PdPtSi2 (space group #99) | MACE-MPA-0 (machine-learned potential) | bulk modulus K 176 GPa
SrSc2FeO6 (space group #148) | DFT-HSE06 | net spin moment 0.20 μB per atom
Zr3MoRu2Si3 (space group Amm2), -1% uniaxial strain along [001] | DFT-r2SCAN | elastic strain energy 1.530 meV atom⁻¹ | σ_uniaxial (tensile > 0) -2.803 GPa
BaRu2Ga5 (space group #71) | SevenNet-l3i5 (machine-learned potential) (remark: doubtful: it relaxed to a cell whose proportions differ from the given one's by over 8%) | bulk modulus K 25 GPa
W2N3 (space group #194), under 1.5 GPa pressure | HSE06+D3(BJ) | calculated band gap 0.00 eV
Ba4Mg3Zn (space group #123) | DFT-PBEsol | bulk modulus K 19 GPa
VTe (space group #63) | DFT (LDA) | largest on-site spin moment 2.355 μ_B
MnNi8Pt2Pd (space group #38) | DFT-r2SCAN | density of states N(E) averaged over approximately EF ± 0.4 eV 0.948 states/eV per atom | spin polarization near the Fermi level -65.71 % | largest on-site spin moment 3.847 μ_B
Ti4AlSiC2 (space group #187) | LAK | E_form -0.77 eV per atom
IrRh3 (space group #221) | DFT (LDA) | E_form -0.01 eV per atom
MnNi3Pd (space group I4mm) | DFT-HSE06 (remark: doubtful: it includes the strain energy of another functional's geometry) | E_form -0.17 eV per atom
K2MnCl4Br2 (space group #139), +2.4% strain along the [001] axis, no transverse cell relaxation | DFT-HSE06 | calculated band gap 1.39 eV